First-principles data

Compound, Symmetry, System, Functional, Calculated widest gap near the Fermi level [eV], Calculated gap between filled and empty levels [eV], measured
ordered Si₀.₅Ge₀.₅, "Imm2, no. 44", "neutral silicon-on-germanium antisite (next to 3 Ge and 1 Si), 32-atom cell", HSE06@PBE, 1.032, 1.032, "Si0.5Ge0.5 (alloy, amorphous): optical gap = 1.45 eV (film, hydrogenated a-Si,Ge:H, about 50 at.% Ge, glow discharge, Tauc plot)"
ordered Mg₀.₂₅Hg₀.₂₅Zn₀.₅Te, "P3m1, no. 156", "neutral zinc-on-mercury antisite, 32-atom cell", r2SCAN, 1.113, 1.113, -